Within LDA, hexagonal MgZr₂C (P6₃/mmc) is found to have a DOS near EF (about ±0.2 eV) of 0.786 states/eV per atom. monoclinic HfVS₄ (P2/m) was studied in rVV10, where its DOS near EF (about ±0.2 eV) equals 0.499 states/eV per atom, its spin polarization P close to the Fermi level equals 92.29 %, its VRH shear modulus G equals 26.77 GPa, its VRH-averaged elastic modulus E equals 66.29 GPa, its maximum spin magnetic moment on a single atom equals 1.056 Bohr magnetons and its polycrystalline Poisson's ratio ν (Hill average) equals 0.238.